Computed values

Crystal, Space group, Case, Method, Mean distance to the nearest neighbour [Å], Distance between the film's outermost nuclei [Å], Shortest distance between two atoms [Å]
magnesium titanium oxide Mg2Ti3O8, "C2/m, #12", "(100) surface, 9.7 Å film", GGA-PBE, 1.889, 7.668, 1.824